Calculated properties

Crystal	Symmetry	Method	Result
PdAu6Zn8	R-3	r2SCAN	absorption cross section per particle volume (C_abs/V) for a small sphere immersed in water, 400 to 700 nm 21 μm²/μm³; absorption cross section per particle volume (C_abs/V) for a small sphere immersed in water, 700 to 1350 nm 2.6 μm²/μm³
HfV2F8	C2/m	r²SCAN+U	T_ord (mean field) 119 K; paramagnetic Curie temperature θ_p -145 K; bandwidth of the spin-wave dispersion 17 meV; maximum spin wave speed c_max 5.4 km/s; minimum spin-wave velocity 0.95 km/s
Sr2NiSe2O6Cl2	P21/c	r²SCAN+U	volume 16 Å³/atom
SrPd12Si6 (strontium palladium silicide)	R-3m	r2SCAN	D(E_F) 0.42 per eV per atom